Computed values

Task: estimate the r2SCAN+rVV10 result for a free-standing (001) film of 6 cation layers cut from tetragonal (P42/nmc) ZrO2 (indexed on a 3.6 × 3.6 × 5.2 Å cell, with 1 × (O replaced by 2 Cl) on each face per 26 Å² cell) (remark: not checked against measurements).
Answer: E_rel of the parent crystal (reference: bulk monoclinic P21/c) 60.9 meV per cation

Q: What does r2SCAN+rVV10 give for an isolated slab with 8 metal-atom layers built from bulk P42/nmc HfO2 in the (112) orientation (hkl in the 3.6 × 3.6 × 5.2 Å cell setting, O → 2 F substitution at a coverage of 2 per 36 Å² on each surface) (remark: not checked against measurements)?
A: The E_rel of the parent crystal (reference: bulk monoclinic P21/c) is 127.8 meV per cation.

Q: What does r2SCAN+rVV10 give for a freestanding (001)-oriented Hf0.5Zr0.5O2 thin film 6 cation layers thick, cut from the ferroelectric orthorhombic Pca2_1 phase (c is the polar axis, cation planes alternate between Hf and Zr, top and bottom surfaces each have 1 O replaced by 1 × 2 F per cell (26 Å²), face names follow the as-cut polarization) (remark: not checked against measurements)?
A: The E_rel of the parent crystal (reference: bulk monoclinic P21/c) is 39.3 meV per cation.